Computed values

ωB97X-D3(BJ) predicts that gaseous SiOClBr⁻ (doublet, anion of: bromochlorooxosilicon) has a Si partial atomic charge (Hirshfeld) of 0.14 e, an O partial atomic charge (Hirshfeld) of -0.57 e, a Cl partial atomic charge (Hirshfeld) of -0.27 e, a Br partial atomic charge (Hirshfeld) of -0.30 e, a Hirshfeld spin population on the Si atom of 0.59 and a Hirshfeld spin population on the O atom of 0.15.